r2SCAN meta-GGA predicts that P substituting for Si at the (110) twin boundary in MnP-type NiSi (substituting for Si 3.3 Å from the boundary plane, one solute atom per 0.68 nm²) (remark: not checked against measurements) has an energy change on moving the solute from a substitutional site in bulk NiSi to the segregation site of 0.04 eV.